r2SCAN gives YbNiSi2 [Cmcm] a vibrational Helmholtz free energy at 50 K of 41 meV per atom, a vibrational Helmholtz free energy at 100 K of 38 meV per atom, a vibrational Helmholtz free energy at 200 K of 23 meV per atom, a vibrational Helmholtz free energy at 298 K of -2 meV per atom, a vibrational Helmholtz free energy at 600 K of -119 meV per atom and a vibrational Helmholtz free energy at 1000 K of -332 meV per atom.